DFT results

[r2SCAN] amorphous InGaZnO4 (cooled at 3 K/ps), O atom (neighbours Ga at 1.83 Å (which has 4 O), In at 2.15 Å (3 O), In at 2.21 Å (6 O); 3.85 Å from the defect) at an O vacancy holding one H (charge -1; as H on metal; the missing O was bonded to 1 Ga and 3 Zn; nearest metals Zn at 2.0 Å, Ga at 2.0 Å, In at 2.1 Å, Zn at 2.8 Å and Ga at 2.9 Å) (remark: not checked against measurements; a learned potential made the glass; metals trap two of the electrons, and in HSE06 such forms are almost never as stable as charge +1; without the cell's charged background, about 0.2 eV higher per unit of positive charge; with the core hole its sign may differ): initial-state O 1s binding energy relative to the average for oxygen in the defect-free film = -0.27 eV, change in the atom's initial-state O 1s binding energy on introducing the defect = -0.52 eV